Formula, Symmetry, System, Functional, Remark, Result
one W atom dissolved in the fluorosilicate dielectric (SiOF) with 7% F, -, "net charge +2, Fermi energy at midgap, cell average over ground-state sites", DD-PBE0 on r²SCAN geometries, not checked against measurements; the glass is a bond-switching model, solution energy relative to an isolated W atom -1.87 eV
the transition state for diffusion of C into the Al-terminated NiAl(100) surface, -, "1.5 C atoms/nm², between its most stable site up to 2.15 Å deep and that 2.15 to 4.3 Å deep", rev-vdW-DF2, -, maximum host-atom displacement 0.48 Å; lattice distortion energy of the host 1.18 eV
one Mn atom adsorbed on 2% biaxially tensile-strained free-standing pristine monolayer h-BN, -, -, RPBE on r²SCAN+rVV10 geometries, the same calculation in r2SCAN+rVV10 missed its lab check, "E_sheet + E_free atom − E_sheet+atom at the most stable site -0.08 eV; transition-state energy relative to the isolated atom, for passage through the sheet 5.95 eV"
α-cristobalite SiO2(101) surface with 4.9 single silanol groups per nm², -, "band of the O-H stretch of weakly hydrogen-bonded OH bonded to Hf and Si (mixed with the O-H stretch of weakly hydrogen-bonded OH bonded to Si; one mode per cell) at the reacting site after the step O-HfBr3* + H → O-HfBr2* + HBr (earlier: HfBr4 binds at O-H and loses Br as HBr), computational cell 1.6 nm² in area", rev-vdW-DF2, not checked against measurements; the product may have lower forms, surface-normal component of the infrared intensity per cell 0.1 km/mol
TiI4* dissociation to TiI3* + I* on the (110) face of Al-terminated Al3Ti carrying 5.7 C2H5 per nm², -, slab area 1.4 × 10⁻¹⁴ cm² per cell, r²SCAN+rVV10//rev-vdW-DF2, "the same calculation in rev-vdW-DF2 missed its lab check on clean surfaces' barriers; the saddle has no imaginary mode on a rigid slab; the program warned about an electronic state; the layer rearranges into a higher form than its reference, and a lower one may exist", activation energy from the adsorbed reactant 0.75 eV; energy of the activated complex relative to the reactant in the gas phase 0.25 eV
a Ga vacancy near the interface of Al2SiO5 on GaN(0001), -, "6.1 Å into the GaN from interface 1, the Ga face, (0001), of GaN against Al2SiO5, at a site bonded to 4 N", DFT-HSE06, one site in one model; the defect moves or rebonds away from this site, integrated spin density in charge state +3 0.00 μ_B; R_min(N-N) across the vacancy (charge +3) 1.27 Å
TaN, "P-62m, #189", "lanthanum substituting for tantalum, lowest-energy inequivalent site", DFT-r2SCAN, -, net Bader charge of lanthanum 1.24 e; local magnetic moment on La 0 μ_B; relaxation volume ΔV_rel 8.6 Å³; nearest La–N separation 2.28 Å
"hydroxylated monoclinic ZrO2(001), with 7.5 bridging OH per nm²", -, "band of the bend of OH bonded to two Zr (the 3rd highest in wavenumber of 3 such; 2 modes per cell) at the reacting site before the step O-H* + HfCl4 → O-HfCl3* + HCl, 1.1 nm² cell", r²SCAN+rVV10, "less sure, as it couples to atoms that were held", relative contribution of the named vibration to the band 78 %
Al(CH3CH(CH2)CH3)2(hfac) adsorbed on Al/Cu-terminated η2-CuAl(001) (axes b < c < a), -, hfac: hexafluoroacetylacetonate, rev-vdW-DF2, this method missed its lab check on binding energies, "harmonic ΔG_ads at 200 °C, 10 Pa -1.42 eV; harmonic ΔG_ads at 300 °C, 10 Pa -1.08 eV; harmonic ΔG_ads at 400 °C, 10 Pa -0.75 eV"
TaB2, "P6/mmm, #191", "Cl_i migration, direction of maximum diffusivity, only weakly anisotropic, in 1 bar HCl + 1 bar H2, extrapolated from the dilute limit ignoring compound formation", PBEsol + harmonic transition-state theory on rescaled r²SCAN geometries and vibrations, "not checked against measurements; the real crystal is probably full of vacancies, unlike this ideal one; the small cell strains the interstitial, raising its energy; the small cell strains the saddle, raising its energy", common logarithm of the permeability coefficient in atoms per metre per second at 100 °C -156.0; common logarithm of the permeability coefficient in atoms per metre per second at 400 °C -79.1; common logarithm of the permeability coefficient in atoms per metre per second at 800 °C -43.4
zinc-blende BN, -, "aluminum interstitial defect, +1 charge state, excluding phonon scattering by free carriers", PBEsol (partly with r²SCAN force constants) + T-matrix and Boltzmann transport, "the same calculation in r2SCAN missed its lab check on dopants that give free carriers; the defect's scattering is probably a little low; from a small supercell, whose images affect the defect strongly", defect concentration for a 10% reduction in lattice thermal conductivity at room temperature 1.4e+18 cm^-3; defect concentration for a 50% reduction in lattice thermal conductivity at room temperature 2.2e+19 cm^-3
gas-phase ion-pair formation e⁻ + GeCl3(SMe) → GeCl3⁻ + SMe⁺ (rearranged) + e⁻, -, -, PBE0-D3(BJ)//ωB97X-D3(BJ), not checked against measurements, thermochemical threshold at 0 K 7.24 eV
bare Rh(111), -, "ordered monolayer of the carboxylic acid C12H25NO2 (R-COOH → RCOO* + ½ H2, R = 11-aminoundecyl), 4.02 molecules per nm², 1 per cell", r²SCAN+rVV10 on rev-vdW-DF2 geometries, not checked against measurements, reaction energy per molecule relative to the uncoated surface and gas-phase molecules (negative = favorable) -2.04 eV; work function of the bare surface 5.24 eV
GaN, -, "defect pair of a fluorine interstitial defect and tin substituting for gallium, charge +1, spin 1/2, about C1 symmetry, nucleus: Ga with 4 N at 1.95 to 1.96 Å, 2.68 Å from the atom with the most spin", DFT-HSE06, the isotropic part lacks core polarization, smallest-magnitude principal value of the ⁶⁹Ga hyperfine tensor -26.5 MHz; intermediate-magnitude principal value of the ⁶⁹Ga hyperfine tensor -28.2 MHz; largest-magnitude principal value of the ⁶⁹Ga hyperfine tensor -29.3 MHz
"hydroxylated monoclinic HfO2(001), with 7.6 bridging OH per nm², then modified (OH replaced by F: 5.7 per nm²)", -, "recoil ejection of HfF from the surface, kick along the outward normal to the group HfF as a whole with ligands that it shared with its neighbours, which has 4 Hf-O, 1 Hf-F and 1 F-Hf bonds to the surface and whose Hf lies 1.16 Å below the highest atom, 1.06 nm² cell at 0 K", RPBE on r²SCAN geometries, not checked against measurements, energy required to fully detach neutral HfF without re-optimisation of either fragment 18.04 eV
transition state of the gas-phase protolysis Rh(CH2CHCH2)3 + CH3C(O)OH → Rh(CH2CHCH2)2(CH3C(O)O) + CH3CHCH2, -, singlet PES, ωB97X-D3(BJ), -, interatomic distance R(Rh-C) of the cleaving bond 2.36 Å; Mayer bond order (MBO) of the Rh–C bond being broken 0.47; interatomic distance R(H-O) of the cleaving bond 1.23 Å; Mayer bond order (MBO) of the H–O bond being broken 0.45; r(Rh–O) for the bond being formed 2.18 Å; Mayer bond order of the forming Rh-O bond 0.37